Simulation summary

DFT-PBEsol predicts that Mg2ZrPbO6 [R3, no. 146] (lattice parameters set to Mg2ZrSnO6 values) has a calculated smallest valence-to-conduction band gap at the same k-point of 2.494 eV.